Relaxed structures from a DFT study of these cases:
- bis(hexafluoroacetylacetonato)copper adsorbed on a full inhibitor layer of (dimethylamino)trimethylsilane (bound by SiMe3(NMe2) → SiC5H14N* + ½ H2; 1.9 per nm²) on bare Ru(0001)
- the reaction Cu(hfac)2 → C10HCuF12O4* + H* (by C-H scission; Cu(hfac)2 = bis(hexafluoroacetylacetonato)copper) at a full inhibitor layer of (dimethylamino)trimethylsilane (bound by SiMe3(NMe2) → SiC5H14N* + ½ H2; 1.9 per nm²) on bare Ru(0001)
- the reaction [C5H14NSi]* + Cu(hfac)2 → hfac* + [C5H14NSi]Cu(hfac)* (Cu(hfac)2 = bis(hexafluoroacetylacetonato)copper) at a full inhibitor layer of (dimethylamino)trimethylsilane (bound by SiMe3(NMe2) → SiC5H14N* + ½ H2; 1.9 per nm²) on bare Ru(0001)
- bis(hexafluoroacetylacetonato)copper adsorbed on a full inhibitor layer of (dimethylamino)trimethylsilane (bound by SiMe3(NMe2) → SiC5H14N* + ½ H2; 1.9 per nm²), less one molecule per cell, on bare Ru(0001)
- the reaction Cu(hfac)2 → Cu(hfac)* + hfac* (Cu(hfac)2 = bis(hexafluoroacetylacetonato)copper) at a full inhibitor layer of (dimethylamino)trimethylsilane (bound by SiMe3(NMe2) → SiC5H14N* + ½ H2; 1.9 per nm²), less one molecule per cell, on bare Ru(0001)

They can include metastable forms and reference structures, such as a clean host or a free molecule. Learned potentials proposed many of the starting structures, and made any amorphous part.

A slab (C25CuF12H44N3O4Ru100Si3, net moment 0.5 μB), relaxed in r2SCAN+rVV10 with the first 50 atoms held:
192
Lattice="13.485 0 0 -6.7425 11.6784 0 0 0 30" pbc="T T F"
Ru 0 1.557 6
Ru 2.697 1.557 6
Ru 5.394 1.557 6
Ru 8.091 1.557 6
Ru 10.788 1.557 6
Ru -1.349 3.893 6
Ru 1.348 3.893 6
Ru 4.045 3.893 6
Ru 6.742 3.893 6
Ru 9.439 3.893 6
Ru -2.697 6.229 6
Ru 0 6.229 6
Ru 2.697 6.229 6
Ru 5.394 6.229 6
Ru 8.091 6.229 6
Ru -4.046 8.564 6
Ru -1.349 8.564 6
Ru 1.348 8.564 6
Ru 4.045 8.564 6
Ru 6.742 8.564 6
Ru -5.394 10.9 6
Ru -2.697 10.9 6
Ru 0 10.9 6
Ru 2.697 10.9 6
Ru 5.394 10.9 6
Ru 1.348 0.779 8.126
Ru 4.045 0.779 8.126
Ru 6.742 0.779 8.126
Ru 9.439 0.779 8.126
Ru 12.136 0.779 8.126
Ru 0 3.114 8.126
Ru 2.697 3.114 8.126
Ru 5.394 3.114 8.126
Ru 8.091 3.114 8.126
Ru 10.788 3.114 8.126
Ru -1.349 5.45 8.126
Ru 1.348 5.45 8.126
Ru 4.045 5.45 8.126
Ru 6.742 5.45 8.126
Ru 9.439 5.45 8.126
Ru -2.697 7.786 8.126
Ru 0 7.786 8.126
Ru 2.697 7.786 8.126
Ru 5.394 7.786 8.126
Ru 8.091 7.786 8.126
Ru -4.046 10.121 8.126
Ru -1.349 10.121 8.126
Ru 1.348 10.121 8.126
Ru 4.045 10.121 8.126
Ru 6.742 10.121 8.126
Ru 0.002 1.568 10.247
Ru 4.052 3.901 10.25
Ru 8.079 6.228 10.247
Ru 4.036 8.566 10.249
Ru 6.738 8.562 10.249
Ru 0.01 10.891 10.245
Ru 2.693 1.563 10.252
Ru 5.397 1.564 10.254
Ru 8.091 1.562 10.252
Ru 10.784 1.553 10.252
Ru -1.337 3.891 10.256
Ru 1.345 3.888 10.263
Ru 6.739 3.902 10.254
Ru 9.444 3.891 10.251
Ru -2.693 6.223 10.255
Ru 0.004 6.219 10.251
Ru 2.696 6.228 10.257
Ru 5.399 6.226 10.26
Ru -4.058 8.555 10.254
Ru -1.342 8.561 10.251
Ru 1.347 8.572 10.262
Ru -5.397 10.913 10.254
Ru -2.684 10.894 10.253
Ru 2.689 10.891 10.255
Ru 5.387 10.9 10.258
Ru 1.343 0.742 12.33
Ru 4.064 0.791 12.28
Ru 6.733 0.816 12.278
Ru 9.462 0.794 12.291
Ru 12.109 0.753 12.279
Ru 2.73 3.127 12.322
Ru 5.404 3.094 12.285
Ru 8.1 3.088 12.291
Ru 10.766 3.121 12.291
Ru 9.478 5.434 12.275
Ru -1.37 5.451 12.288
Ru 1.373 5.468 12.289
Ru 4.019 5.47 12.289
Ru -2.69 7.763 12.283
Ru 0.003 7.752 12.319
Ru 2.707 7.758 12.289
Ru 5.368 7.803 12.311
Ru 8.125 7.792 12.332
Ru -4.045 10.123 12.28
Ru -1.376 10.141 12.323
Ru 4.061 10.131 12.291
Ru 6.721 10.123 12.286
Ru -0.011 3.103 12.387
Ru 6.758 5.443 12.384
Ru 1.342 10.141 12.388
H 3.062 3.595 14.297
C 1.32 0.341 14.433
H 0.263 7.279 14.366
C 8.538 7.914 14.429
C -1.727 10.367 14.415
H 4.92 7.892 14.46
N -0.078 3.011 14.645
H 7.855 3.493 14.597
N 6.878 5.379 14.643
N 1.288 10.281 14.642
H 9.082 0.448 14.664
H 7.307 0.606 14.74
H 11.284 3.015 14.699
H -3.972 7.486 14.714
H -1.859 11.413 14.732
H 12.027 1.396 14.763
H 5.517 3.781 14.835
H 0.921 4.873 14.846
H 8.949 4.894 14.778
H -0.854 4.963 14.845
H 4.765 5.392 14.846
H -4.957 8.954 14.79
H -2.616 9.815 14.761
H 3.371 9.997 14.838
H -6.269 11.395 14.756
H -4.507 11.513 14.778
H 2.418 8.499 14.894
C 8.162 0.007 15.083
C -1.358 2.433 15.108
C 7.974 4.485 15.068
C 2.867 2.943 15.182
C 0.007 4.381 15.195
C 5.627 4.812 15.19
C 2.44 9.547 15.209
Si 1.276 1.974 15.298
H 3.718 2.263 15.275
Si 7.181 7.044 15.33
H -1.215 7.349 15.346
C -0.208 7.764 15.25
Si -0.286 9.627 15.308
C 5.562 7.971 15.36
H 5.757 9.037 15.515
H 2.911 3.653 16.017
H 0.39 7.403 16.095
H 8.217 0.069 16.177
H 12.059 2.45 16.202
H 7.962 4.333 16.154
H 4.938 7.615 16.187
H -0.007 4.373 16.292
H 5.641 4.795 16.288
H 2.436 9.603 16.303
F 6.117 2.017 17.026
F -2.646 4.983 17.013
C 0.993 1.78 17.137
C 7.661 6.779 17.125
C -0.372 10.063 17.126
H 8.651 6.333 17.226
H -0.605 11.114 17.295
H 0.142 1.15 17.396
H 1.885 1.308 17.56
F 2.643 7.339 17.635
H 7.708 7.755 17.609
H -1.188 9.478 17.563
H 0.865 2.737 17.65
H 6.942 6.171 17.684
H 0.536 9.829 17.687
F -5.56 10.223 17.826
O 10.911 2.173 18.341
C 6.481 2.281 18.305
C -2.564 4.536 18.294
O 8.374 0.902 18.412
C 8.003 2.102 18.441
C 10.183 3.188 18.413
Cu 10.247 0.296 18.459
C 8.79 3.251 18.504
O 2.926 10.069 18.539
F 6.07 3.53 18.58
H 8.313 4.217 18.569
F -1.273 4.426 18.596
O 5.386 11.427 18.552
C 3.681 9.103 18.817
C 2.95 7.75 18.89
C 5.803 10.285 18.862
C 5.062 9.112 19.011
C 7.329 10.219 19.042
F 5.813 1.443 19.094
F -3.102 5.482 19.075
H 5.566 8.198 19.283
F 3.688 6.781 19.45
F 1.806 7.849 19.567
F 7.733 9.11 19.681
F -5.703 11.272 19.719

A slab (C25CuF12H44N3O4Ru100Si3, net moment 0.5 μB), relaxed in r2SCAN+rVV10 with the first 50 atoms held:
192
Lattice="13.485 0 0 -6.7425 11.6784 0 0 0 30" pbc="T T F"
Ru 0 1.557 6
Ru 2.697 1.557 6
Ru 5.394 1.557 6
Ru 8.091 1.557 6
Ru 10.788 1.557 6
Ru -1.349 3.893 6
Ru 1.348 3.893 6
Ru 4.045 3.893 6
Ru 6.742 3.893 6
Ru 9.439 3.893 6
Ru -2.697 6.229 6
Ru 0 6.229 6
Ru 2.697 6.229 6
Ru 5.394 6.229 6
Ru 8.091 6.229 6
Ru -4.046 8.564 6
Ru -1.349 8.564 6
Ru 1.348 8.564 6
Ru 4.045 8.564 6
Ru 6.742 8.564 6
Ru -5.394 10.9 6
Ru -2.697 10.9 6
Ru 0 10.9 6
Ru 2.697 10.9 6
Ru 5.394 10.9 6
Ru 1.348 0.779 8.126
Ru 4.045 0.779 8.126
Ru 6.742 0.779 8.126
Ru 9.439 0.779 8.126
Ru 12.136 0.779 8.126
Ru 0 3.114 8.126
Ru 2.697 3.114 8.126
Ru 5.394 3.114 8.126
Ru 8.091 3.114 8.126
Ru 10.788 3.114 8.126
Ru -1.349 5.45 8.126
Ru 1.348 5.45 8.126
Ru 4.045 5.45 8.126
Ru 6.742 5.45 8.126
Ru 9.439 5.45 8.126
Ru -2.697 7.786 8.126
Ru 0 7.786 8.126
Ru 2.697 7.786 8.126
Ru 5.394 7.786 8.126
Ru 8.091 7.786 8.126
Ru -4.046 10.121 8.126
Ru -1.349 10.121 8.126
Ru 1.348 10.121 8.126
Ru 4.045 10.121 8.126
Ru 6.742 10.121 8.126
Ru 0.008 1.569 10.249
Ru 2.696 1.567 10.235
Ru 5.397 1.569 10.245
Ru -2.688 6.22 10.247
Ru -1.34 8.559 10.238
Ru 6.734 8.559 10.239
Ru 5.384 10.895 10.246
Ru 8.095 1.559 10.252
Ru 10.783 1.559 10.254
Ru -1.338 3.889 10.254
Ru 1.348 3.886 10.261
Ru 4.046 3.893 10.251
Ru 6.742 3.903 10.257
Ru 9.44 3.889 10.254
Ru -0.001 6.227 10.251
Ru 2.697 6.227 10.261
Ru 5.402 6.232 10.262
Ru 8.077 6.229 10.253
Ru -4.059 8.569 10.254
Ru 1.342 8.57 10.262
Ru 4.044 8.566 10.251
Ru -5.382 10.909 10.251
Ru -2.696 10.885 10.253
Ru 0.007 10.887 10.251
Ru 2.689 10.895 10.255
Ru 12.136 0.744 12.293
Ru 1.309 0.756 12.329
Ru 4.04 0.766 12.298
Ru 6.717 0.797 12.296
Ru 9.447 0.803 12.295
Ru 2.72 3.119 12.294
Ru 5.361 3.128 12.286
Ru 8.109 3.093 12.296
Ru 10.763 3.11 12.295
Ru 4.027 5.446 12.297
Ru -1.318 5.468 12.286
Ru 1.358 5.469 12.296
Ru 9.469 5.46 12.298
Ru -2.699 7.798 12.299
Ru -0.004 7.763 12.294
Ru 2.712 7.768 12.296
Ru 5.375 7.805 12.295
Ru 8.136 7.757 12.339
Ru -4.046 10.119 12.298
Ru 4.051 10.089 12.287
Ru 6.759 10.116 12.3
Ru -1.35 10.168 12.333
Ru 0.004 3.151 12.41
Ru 6.707 5.438 12.414
Ru 1.382 10.102 12.412
C 0.075 0.238 14.025
C 9.187 6.923 14.05
C -1.175 11.495 14.031
H 12.426 0.46 14.158
H 6.337 0.677 14.166
H 9.559 5.826 14.166
H 4.656 0.265 14.481
H -3.449 7.491 14.488
H 6.896 10.904 14.478
N -0.043 3.108 14.71
N 6.741 5.421 14.734
N 1.361 10.166 14.706
H 8.567 0.568 14.826
H 11.405 2.479 14.752
H 6.59 3.316 14.822
H 8.258 3.925 14.805
H -1.824 4.236 14.815
H -1.015 7.94 14.847
H 3.223 11.154 14.825
H 3.059 2.149 14.875
H 6.129 8.608 14.901
H 1.766 4.193 14.984
H 4.753 4.742 14.95
H 0.295 5.177 14.972
H 4.925 6.504 14.987
H 1.405 8.05 14.953
H 2.989 8.843 14.973
C -1.444 3.27 15.169
C 7.25 4.108 15.197
C 2.201 11.287 15.198
Si 0.645 1.515 15.277
C 0.726 4.228 15.31
C 5.38 5.566 15.308
Si 7.811 6.78 15.313
C 1.944 8.935 15.293
Si -0.365 10.349 15.279
C -1.13 8.688 15.637
C 2.463 1.667 15.656
C 6.803 8.297 15.704
H 2.854 0.652 15.787
H -2.204 8.851 15.779
H 7.501 9.121 15.89
H -1.51 3.244 16.261
H 7.274 4.053 16.291
H 2.223 11.309 16.296
H 0.679 4.193 16.407
H 5.411 5.528 16.407
H 1.911 8.993 16.385
H 2.605 2.2 16.601
H 6.223 8.142 16.62
H -0.728 8.291 16.574
H 6.699 0.606 16.826
H 12.259 0.813 16.776
H 9.291 5.436 16.839
C -0.166 1.052 16.888
C 8.584 6.262 16.943
C -0.364 11.245 16.916
H 0.326 0.154 17.27
H -1.387 11.254 17.305
H 9.131 7.115 17.357
F 2.929 6.922 17.577
H -0.085 1.81 17.671
H 7.834 5.977 17.687
H 0.267 10.767 17.67
F 6.218 2.77 18.198
F -1.427 4.483 18.318
F 1.227 7.907 18.496
O 2.771 10.001 18.649
C 2.521 7.632 18.657
F -5.611 9.964 18.662
C 3.371 8.912 18.813
Cu 10.327 0.109 18.986
O 8.514 0.873 18.975
O 11.118 1.923 19.022
C 4.719 8.702 19.11
C 8.232 2.069 19.233
H 5.076 7.689 19.22
C 10.484 2.982 19.258
C 5.602 9.763 19.304
O 5.36 10.994 19.262
C 6.728 2.365 19.388
C 9.103 3.152 19.358
C -2.097 4.209 19.462
H 8.706 4.126 19.597
F 7.322 8.117 19.647
C 7.075 9.438 19.611
F 2.648 6.832 19.724
F 6.048 1.292 19.775
F -2.775 5.315 19.795
F 6.493 3.353 20.266
F -1.187 3.977 20.41
F 7.442 9.958 20.785

A slab (C15H42N3Ru100Si3), relaxed in r2SCAN+rVV10 with the first 50 atoms held:
163
Lattice="13.485 0 0 -6.7425 11.6784 0 0 0 25" pbc="T T F"
Ru 0 1.557 6
Ru 2.697 1.557 6
Ru 5.394 1.557 6
Ru 8.091 1.557 6
Ru 10.788 1.557 6
Ru -1.349 3.893 6
Ru 1.348 3.893 6
Ru 4.045 3.893 6
Ru 6.742 3.893 6
Ru 9.439 3.893 6
Ru -2.697 6.229 6
Ru 0 6.229 6
Ru 2.697 6.229 6
Ru 5.394 6.229 6
Ru 8.091 6.229 6
Ru -4.046 8.564 6
Ru -1.349 8.564 6
Ru 1.348 8.564 6
Ru 4.045 8.564 6
Ru 6.742 8.564 6
Ru -5.394 10.9 6
Ru -2.697 10.9 6
Ru 0 10.9 6
Ru 2.697 10.9 6
Ru 5.394 10.9 6
Ru 1.348 0.779 8.126
Ru 4.045 0.779 8.126
Ru 6.742 0.779 8.126
Ru 9.439 0.779 8.126
Ru 12.136 0.779 8.126
Ru 0 3.114 8.126
Ru 2.697 3.114 8.126
Ru 5.394 3.114 8.126
Ru 8.091 3.114 8.126
Ru 10.788 3.114 8.126
Ru -1.349 5.45 8.126
Ru 1.348 5.45 8.126
Ru 4.045 5.45 8.126
Ru 6.742 5.45 8.126
Ru 9.439 5.45 8.126
Ru -2.697 7.786 8.126
Ru 0 7.786 8.126
Ru 2.697 7.786 8.126
Ru 5.394 7.786 8.126
Ru 8.091 7.786 8.126
Ru -4.046 10.121 8.126
Ru -1.349 10.121 8.126
Ru 1.348 10.121 8.126
Ru 4.045 10.121 8.126
Ru 6.742 10.121 8.126
Ru 2.695 1.565 10.24
Ru 5.398 1.569 10.246
Ru 4.046 3.892 10.249
Ru -2.688 6.22 10.246
Ru -0.001 6.228 10.249
Ru -1.34 8.56 10.24
Ru 4.045 8.566 10.248
Ru 6.735 8.559 10.241
Ru 5.384 10.896 10.245
Ru 0.008 1.568 10.252
Ru 8.095 1.559 10.251
Ru 10.783 1.559 10.252
Ru -1.338 3.887 10.255
Ru 1.348 3.885 10.261
Ru 6.742 3.903 10.255
Ru 9.44 3.888 10.25
Ru 2.697 6.227 10.256
Ru 5.402 6.231 10.261
Ru 8.078 6.23 10.252
Ru -4.058 8.57 10.253
Ru 1.342 8.569 10.262
Ru -5.382 10.908 10.253
Ru -2.696 10.885 10.253
Ru 0.006 10.887 10.253
Ru 2.688 10.894 10.255
Ru 1.307 0.757 12.339
Ru 4.036 0.771 12.297
Ru 6.724 0.798 12.299
Ru 9.447 0.805 12.293
Ru 12.13 0.75 12.297
Ru 2.722 3.119 12.294
Ru 5.362 3.129 12.286
Ru 8.111 3.093 12.293
Ru 10.761 3.108 12.293
Ru 4.026 5.442 12.294
Ru -1.317 5.467 12.287
Ru 1.356 5.473 12.293
Ru 9.469 5.456 12.296
Ru -2.696 7.798 12.299
Ru -0.005 7.761 12.295
Ru 2.716 7.767 12.292
Ru 5.373 7.805 12.294
Ru 8.136 7.758 12.339
Ru -4.045 10.121 12.299
Ru 4.051 10.088 12.286
Ru 6.758 10.112 12.3
Ru -1.346 10.169 12.341
Ru 0.007 3.15 12.411
Ru 6.709 5.44 12.41
Ru 1.381 10.094 12.412
C 0.051 0.25 14.044
C 9.205 6.919 14.042
C -1.15 11.508 14.045
H 12.399 0.48 14.161
H 6.358 0.699 14.162
H 9.573 5.82 14.16
H 4.675 0.281 14.481
H -3.429 7.488 14.476
H 6.86 10.908 14.479
N 0.01 3.125 14.749
N 6.731 5.454 14.75
N 1.362 10.108 14.749
H 6.537 3.356 14.831
H -1.718 4.331 14.828
H 3.269 11.005 14.83
H 8.669 0.479 14.869
H 3.059 2.042 14.935
H 11.437 2.593 14.874
H 8.211 3.929 14.872
H 4.725 4.832 14.942
H 0.463 5.175 14.942
H -1.093 8.002 14.935
H 6.153 8.634 14.943
H 2.915 8.694 14.945
H 1.879 4.116 14.951
H 4.943 6.586 14.95
H 1.292 7.994 14.955
C -1.368 3.374 15.23
C 7.197 4.134 15.231
C 2.263 11.18 15.229
Si 0.628 1.504 15.296
C 0.85 4.213 15.299
C 5.369 5.645 15.298
Si 7.832 6.795 15.297
C 1.888 8.839 15.301
Si -0.352 10.379 15.295
C 2.446 1.574 15.709
C 6.87 8.338 15.713
C -1.196 8.768 15.708
H 2.794 0.541 15.819
H -2.265 8.98 15.814
H 7.594 9.154 15.814
H -1.404 3.416 16.327
H 7.182 4.083 16.328
H 2.315 11.194 16.326
H 0.827 4.211 16.399
H 5.382 5.626 16.399
H 1.897 8.862 16.402
H 2.607 2.087 16.662
H 6.352 8.225 16.67
H -0.833 8.374 16.663
H 6.837 0.652 16.821
H 12.198 0.92 16.819
H 9.29 5.417 16.816
C -0.214 1.088 16.928
C 8.616 6.269 16.926
C -0.294 11.315 16.928
H 0.225 0.162 17.312
H 9.208 7.108 17.304
H -1.316 11.396 17.311
H -0.064 1.857 17.692
H 7.877 6.023 17.694
H 0.298 10.802 17.692

A slab (C25CuF12H44N3O4Ru100Si3), relaxed in r2SCAN+rVV10 with the first 50 atoms held:
192
Lattice="13.485 0 0 -6.7425 11.6784 0 0 0 30" pbc="T T F"
Ru 0 1.557 6
Ru 2.697 1.557 6
Ru 5.394 1.557 6
Ru 8.091 1.557 6
Ru 10.788 1.557 6
Ru -1.349 3.893 6
Ru 1.348 3.893 6
Ru 4.045 3.893 6
Ru 6.742 3.893 6
Ru 9.439 3.893 6
Ru -2.697 6.229 6
Ru 0 6.229 6
Ru 2.697 6.229 6
Ru 5.394 6.229 6
Ru 8.091 6.229 6
Ru -4.046 8.564 6
Ru -1.349 8.564 6
Ru 1.348 8.564 6
Ru 4.045 8.564 6
Ru 6.742 8.564 6
Ru -5.394 10.9 6
Ru -2.697 10.9 6
Ru 0 10.9 6
Ru 2.697 10.9 6
Ru 5.394 10.9 6
Ru 1.348 0.779 8.126
Ru 4.045 0.779 8.126
Ru 6.742 0.779 8.126
Ru 9.439 0.779 8.126
Ru 12.136 0.779 8.126
Ru 0 3.114 8.126
Ru 2.697 3.114 8.126
Ru 5.394 3.114 8.126
Ru 8.091 3.114 8.126
Ru 10.788 3.114 8.126
Ru -1.349 5.45 8.126
Ru 1.348 5.45 8.126
Ru 4.045 5.45 8.126
Ru 6.742 5.45 8.126
Ru 9.439 5.45 8.126
Ru -2.697 7.786 8.126
Ru 0 7.786 8.126
Ru 2.697 7.786 8.126
Ru 5.394 7.786 8.126
Ru 8.091 7.786 8.126
Ru -4.046 10.121 8.126
Ru -1.349 10.121 8.126
Ru 1.348 10.121 8.126
Ru 4.045 10.121 8.126
Ru 6.742 10.121 8.126
Ru -0.004 1.575 10.234
Ru 5.403 1.559 10.235
Ru 8.092 1.556 10.246
Ru 1.348 3.896 10.237
Ru 4.047 3.887 10.247
Ru -2.698 6.229 10.25
Ru 0.007 6.225 10.242
Ru -4.056 8.554 10.248
Ru -1.339 8.559 10.238
Ru 1.352 8.569 10.249
Ru 6.746 8.567 10.243
Ru 2.698 1.559 10.259
Ru 10.794 1.563 10.266
Ru -1.35 3.889 10.251
Ru 6.737 3.904 10.255
Ru 9.438 3.886 10.254
Ru 2.694 6.225 10.25
Ru 5.404 6.232 10.252
Ru 8.072 6.231 10.281
Ru 4.035 8.566 10.258
Ru -5.393 10.901 10.263
Ru -2.7 10.904 10.259
Ru 0 10.892 10.257
Ru 2.694 10.903 10.25
Ru 5.391 10.904 10.26
Ru 1.373 0.772 12.328
Ru 4.033 0.787 12.308
Ru 6.735 0.793 12.285
Ru 9.439 0.784 12.275
Ru 12.177 0.777 12.332
Ru 2.703 3.108 12.291
Ru 5.38 3.053 12.278
Ru 8.062 3.084 12.27
Ru 1.333 5.421 12.275
Ru 4.026 5.438 12.295
Ru 9.427 5.44 12.284
Ru -1.315 5.451 12.275
Ru -2.667 7.797 12.303
Ru -0.024 7.804 12.322
Ru 2.69 7.773 12.287
Ru 5.395 7.837 12.289
Ru -1.367 10.1 12.318
Ru 4.064 10.135 12.283
Ru 6.749 10.12 12.293
Ru -4.056 10.156 12.312
Ru -0.008 3.109 12.359
Ru 10.763 3.135 12.366
Ru 6.699 5.423 12.389
Ru 8.105 7.771 12.355
Ru 1.382 10.139 12.375
C -0.995 8.583 14.086
C -0.285 1.987 14.162
H 4.291 6.161 14.189
H 12.501 1.073 14.255
H -1.346 9.658 14.266
H 9.168 4.82 14.353
H 2.688 7.522 14.38
H 5.041 8.334 14.428
Cu -3.708 11.556 14.441
H 4.377 4.358 14.5
C 8.377 7.517 14.452
H 7.795 0.597 14.601
H 0.655 1.621 14.609
H 8.739 2.452 14.627
N 10.646 3.348 14.632
N 6.228 5.366 14.64
H -2.662 5.466 14.623
H -1.793 8.016 14.602
N 1.369 10.189 14.637
H 9.308 7.023 14.736
H 6.396 3.259 14.778
C 4.766 5.344 14.782
H -0.459 5.44 14.833
H 8.521 8.552 14.781
H 3.233 11.163 14.834
C 10.119 4.688 14.913
H 1.492 6.339 14.936
H 3.329 9.414 14.883
H -0.419 11.333 14.903
H 10.071 1.362 15.011
C 1.883 7.339 15.12
C 0.647 11.391 15.11
C 9.689 2.369 15.167
Si 0.544 8.654 15.178
C 2.733 10.264 15.2
Si -1.177 3.11 15.369
C 6.679 4.149 15.355
Si 6.925 6.896 15.38
C 5.578 8.188 15.385
H 7.752 4.153 15.493
O 3.03 1.504 15.605
H 6.032 9.159 15.606
F 2.364 4.02 15.711
C -0.566 4.826 15.736
O -3.976 10.079 15.692
H 4.44 5.536 15.81
H 9.884 4.84 15.975
H 2.398 7.322 16.09
H 4.82 7.983 16.146
H 9.505 2.521 16.239
H 0.397 4.791 16.234
H 0.774 11.515 16.19
H 6.208 4.083 16.341
H 2.705 10.298 16.298
F -6.129 11.472 16.264
H -1.268 5.332 16.406
O -2.696 7.482 16.502
C 3.483 2.125 16.601
O -1.775 11.306 16.763
H 11.64 1.232 16.897
C 2.743 3.442 16.866
C -4.406 9.941 16.864
C 12.076 2.228 17.002
C 0.113 8.76 16.978
C 7.188 6.471 17.186
H -0.736 9.412 17.169
H -0.139 7.754 17.325
C -5.505 10.922 17.323
H 8.038 5.814 17.377
C 4.438 1.795 17.55
H -0.434 2.102 17.474
F 3.464 4.356 17.548
C -3.229 7.855 17.549
C 5.048 0.525 17.598
F 1.626 3.222 17.585
H 6.296 5.994 17.605
H 0.968 9.105 17.567
H 11.454 2.81 17.688
H 7.354 7.393 17.745
C -4.049 8.978 17.8
F 1.728 0.247 18.071
F 7.027 10.313 18.058
H 4.616 2.493 18.354
F -3.011 5.627 18.38
F 7.215 0.1 18.497
C 5.909 0.209 18.849
C -2.977 6.924 18.766
H -4.503 9.051 18.778
F -1.754 7.147 19.278
F -1.197 10.719 19.388
F 5.844 1.144 19.809
F -3.864 7.058 19.763

A slab (C15H42N3Ru100Si3), relaxed in r2SCAN+rVV10 with the first 50 atoms held:
163
Lattice="13.485 0 0 -6.7425 11.6784 0 0 0 25" pbc="T T F"
Ru 0 1.557 6
Ru 2.697 1.557 6
Ru 5.394 1.557 6
Ru 8.091 1.557 6
Ru 10.788 1.557 6
Ru -1.349 3.893 6
Ru 1.348 3.893 6
Ru 4.045 3.893 6
Ru 6.742 3.893 6
Ru 9.439 3.893 6
Ru -2.697 6.229 6
Ru 0 6.229 6
Ru 2.697 6.229 6
Ru 5.394 6.229 6
Ru 8.091 6.229 6
Ru -4.046 8.564 6
Ru -1.349 8.564 6
Ru 1.348 8.564 6
Ru 4.045 8.564 6
Ru 6.742 8.564 6
Ru -5.394 10.9 6
Ru -2.697 10.9 6
Ru 0 10.9 6
Ru 2.697 10.9 6
Ru 5.394 10.9 6
Ru 1.348 0.779 8.126
Ru 4.045 0.779 8.126
Ru 6.742 0.779 8.126
Ru 9.439 0.779 8.126
Ru 12.136 0.779 8.126
Ru 0 3.114 8.126
Ru 2.697 3.114 8.126
Ru 5.394 3.114 8.126
Ru 8.091 3.114 8.126
Ru 10.788 3.114 8.126
Ru -1.349 5.45 8.126
Ru 1.348 5.45 8.126
Ru 4.045 5.45 8.126
Ru 6.742 5.45 8.126
Ru 9.439 5.45 8.126
Ru -2.697 7.786 8.126
Ru 0 7.786 8.126
Ru 2.697 7.786 8.126
Ru 5.394 7.786 8.126
Ru 8.091 7.786 8.126
Ru -4.046 10.121 8.126
Ru -1.349 10.121 8.126
Ru 1.348 10.121 8.126
Ru 4.045 10.121 8.126
Ru 6.742 10.121 8.126
Ru 0.003 1.568 10.214
Ru 8.091 1.559 10.247
Ru 1.349 3.895 10.247
Ru -2.694 6.224 10.241
Ru 0.008 6.228 10.232
Ru 5.393 6.225 10.244
Ru 8.082 6.232 10.249
Ru -4.066 8.561 10.228
Ru -1.335 8.556 10.25
Ru 5.388 10.895 10.247
Ru 2.703 1.557 10.256
Ru 5.391 1.556 10.263
Ru 10.784 1.573 10.263
Ru -1.347 3.892 10.255
Ru 4.05 3.898 10.252
Ru 6.742 3.893 10.256
Ru 9.441 3.889 10.253
Ru 2.698 6.227 10.25
Ru 1.347 8.57 10.268
Ru 4.038 8.563 10.259
Ru 6.742 8.564 10.251
Ru -5.394 10.908 10.262
Ru -2.692 10.907 10.264
Ru 0.005 10.893 10.265
Ru 2.694 10.904 10.25
Ru 1.355 0.804 12.329
Ru 4.041 0.798 12.305
Ru 6.727 0.813 12.297
Ru 9.445 0.805 12.272
Ru 12.136 0.766 12.304
Ru 0.006 3.104 12.338
Ru 2.734 3.135 12.299
Ru 5.398 3.113 12.31
Ru 8.074 3.116 12.298
Ru 1.354 5.441 12.292
Ru 4.035 5.437 12.298
Ru 6.748 5.444 12.299
Ru 9.418 5.437 12.277
Ru -1.312 5.465 12.272
Ru -2.736 7.774 12.283
Ru 2.705 7.757 12.298
Ru 5.39 7.786 12.317
Ru -4.05 10.122 12.317
Ru -1.336 10.095 12.326
Ru 4.076 10.117 12.283
Ru 6.715 10.114 12.284
Ru 10.788 3.175 12.399
Ru -0.017 7.806 12.361
Ru 8.083 7.8 12.376
Ru 1.406 10.17 12.39
C -0.148 1.68 13.978
C -4.271 8.563 14.028
H 12.534 0.834 14.132
C -0.698 8.624 14.231
H -3.96 9.671 14.185
H -3.33 7.988 14.262
H -1.23 9.637 14.289
H 0.779 1.199 14.391
H 5.455 7.178 14.386
H 7.916 0.785 14.622
N 10.999 3.428 14.738
H 9.879 5.219 14.723
H -1.846 5.46 14.67
H 2.68 7.395 14.681
H -1.421 7.943 14.696
N 1.533 10.378 14.714
H 3.505 9.624 14.832
H 3.393 11.38 14.76
H 8.933 3.073 14.945
H 7.276 5.381 14.898
H 0.338 4.994 14.98
H -0.262 11.494 14.965
C -2.644 4.846 15.104
H 6.789 10.396 15.085
H 9.95 1.645 15.156
C 2.927 10.484 15.181
C 0.807 11.584 15.168
Si -0.842 2.824 15.275
C 9.876 2.708 15.369
Si 0.741 8.889 15.353
C 5.641 7.511 15.45
H 5.388 8.567 15.522
C 2.029 7.561 15.553
Si 8.23 8.447 15.657
C 0.275 4.232 15.76
H 1.548 6.603 15.756
H 1.286 3.831 15.89
C 7.286 5.841 15.908
N 6.988 7.256 15.866
C 7.442 10.12 15.923
H 4.932 6.923 16.044
H -5.27 10.889 15.992
H 7.696 0.074 16.244
H -2.632 4.975 16.199
H 8.269 5.667 16.347
H 2.98 10.537 16.28
H 2.668 7.802 16.408
H 9.861 2.86 16.457
H 6.539 5.313 16.511
H 11.773 0.912 16.66
H -0.036 4.693 16.702
C 12.375 1.807 16.833
H -3.406 7.18 16.768
H 6.85 10.141 16.842
C -3.952 8.106 16.963
H -3.214 8.914 16.96
C 0.129 9.237 17.1
H -0.676 9.974 17.126
H -0.13 1.474 17.189
H -0.265 8.308 17.523
H 11.911 2.38 17.64
H 0.926 9.58 17.766
H -4.384 8.04 17.964
